DFT results

* NiTa2O6 [P42/mnm], (110) surface, ending in 2 O over O: r²SCAN+U outer atoms move out from slab middle (O) -0.04 Å
* Ag3P11 [Cm], N on P's site, site 2a at 0.81 0 0.04: r²SCAN with HSE06 band edges transition level above valence band (0/-2) 1.39 eV, transition level below conduction band (0/-2) 0.06 eV
* ZrSiO₄ [#141], Siᵢ: r²SCAN with HSE06 band edges transition level above valence band (-2/-4) 5.94 eV, transition level below conduction band (-2/-4) 0.51 eV
* monoclinic ZrO₂, C(O)–Ta(Zr) center: r²SCAN binding energy (positive if they attract) (C_O(-2) + Ta_Zr(+1) → C_O–Ta_Zr(-1)) 1.04 eV
* (011)-oriented BaRbPS₄ surface [#62], Rb termination above S: r²SCAN+rVV10 surface energy 0.3 J/m²
* (10-12)-oriented GeAs₄Se₇ surface [#164], Se termination above AsSe: r²SCAN+rVV10 tensile surface stress averaged over directions 0.2 N/m
* (100)-oriented NiN₄H₁₀S₂O₈ surface [#2], O (out of SO₂) termination above H, SO (out of SO₂) and O: r²SCAN+U+rVV10 filled surface states above valence top 0.47 eV, empty surface states below conduction bottom 0.86 eV, tensile surface stress averaged over directions 0.6 N/m
* NH₄Y(C₂O₄)(SO₄)·H₂O [#14], Vac(H), position 4e, fractional coordinates 0.03, 0.59, 0.26, with the crystal's decomposition phases as atomic reservoirs: r²SCAN+rVV10 with HSE06 band edges formation energy with Fermi level in mid gap 2.21 eV